Computed values

Q: What does DFT (LDA) give for 1L-TiOI₂ in the NbOI₂-type phase (nonpolar reference, fully relaxed) (remark: not checked against measurements; rough, as the gap is nearly or fully closed; the gap closes away from the polar form, so it's sensitive to the k-mesh)?
A: The relative energy vs. the polar state is 1.48 meV per 8-atom cell.

Task: estimate the DFT-PBEsol result for 1L-TiOBr₂ in the NbOI₂-type phase (nonpolar reference, at the polar phase's lattice) (remark: not checked against measurements).
Answer: relative energy vs. the polar state 146.76 meV per 8-atom cell

Q: What does r2SCAN+rVV10 give for an NbOI2-type monolayer of HfOCl2 (lowest form kept from a search in a 2×1 cell, on the polar form's lattice, space group Pmma) (remark: not checked against measurements; it has no polar well; only roughly relaxed, and may have returned to the polar or another known form)?
A: The relative energy vs. the polar state is -26.00 meV per 8-atom cell, the magnitude of ΔV across it is 0.00 V and the vertical centre-to-centre distance between the highest and lowest atoms is 3.47 Å.

Q: What does DFT (LDA) give for 1L-TaOI₂ in the NbOI₂-type phase (nonpolar reference, at the polar phase's lattice) (remark: not checked against measurements; it has no polar well)?
A: The relative energy vs. the polar state is 0.0 meV per 8-atom cell.